Within HSE06@PBE, a neutral O vacancy in a sheet of ZnH2O2 (35-atom cell) (remark: doubtful) is found to have a CBM depth below vacuum of 1.11 eV.

The (11-20) surface of InAlO3 (indium aluminum oxide) (R3m) (11.4 Å thick film) was studied in LDA, where its CBM depth below vacuum equals 5.19 eV.

Within PBE, the (100) surface of Cs2TiBrICl4 (I4mm) (7.4 Å film) is found to have a CBM depth below vacuum of 4.67 eV.

The (11-20) surface of Al2AsBi (P3m1) (8.5 Å thick film) was studied in PBE, where its CBM depth below vacuum equals 3.71 eV.